Compound, Symmetry, Method, Result
Ba1 F4 Pb1, "P4/nmm, tetragonal", rev-vdW-DF2, computed E_gap 4.2 eV
Y3SiTe6, P-1, HSE, computed minimum direct band gap 1.18 eV
Cu1 O2 V1, "C2/c, monoclinic", r2SCAN+U, mass per unit volume 5.42 g cm⁻³; energy relative to competing phases 45 meV/atom
La2CuTcO6, P21/c, r²SCAN, average volume per atom 13 Å³/atom
B4 Mn2 W1, "Immm, orthorhombic", GGA-PBE, heat of formation -0.4 eV atom⁻¹
Ag1 Ni1 O8 Se2, "P-1, triclinic", r²SCAN, magnetic moment 0.1 μ_B/atom
Ba1 Hg1 O2, "P6322, hexagonal", r²SCAN, heat of formation -1.7 eV atom⁻¹
Sr2ScPaO6, I4/m, GGA-PBE, magnetic moment 0.0 μ_B/atom